a free-standing (011) film of 7 cation layers cut from polar orthorhombic (Pca21) HfO2, polar axis c, bare
functional: r²SCAN on r²SCAN+rVV10 geometries
remark: not checked against measurements; it may have no barrier to the lower form; only metastable
vacuum level difference between the polar faces (positive minus negative): -2.07 eV

unsupported (001) nanosheet comprising 6 cationic layers of orthorhombic Pca21-Hf₀.₅Zr₀.₅O₂, c-axis polarization, Hf and Zr occupying alternate planes, 1×2 lateral cell, adsorbed OH⁻ on the positive face and H⁺ on the negative face, each at a coverage of 3 per 53 Å²
functional: LDA on r²SCAN+rVV10 geometries
remark: not checked against measurements; sensitive to the arrangement of H
vacuum level difference between the polar faces (positive minus negative): 0.63 eV

a free-standing (101) film of 8 cation layers cut from polar orthorhombic (Pca21) ZrO2, polar axis c, with 2 H2O taken up on each face and 1 × (H⁺ taken off on the positive face and H⁺ added on the negative face) per 37 Å² cell
functional: r²SCAN on r²SCAN+rVV10 geometries
remark: not checked against measurements; sensitive to the arrangement of H
vacuum level difference between the polar faces (positive minus negative): 1.01 eV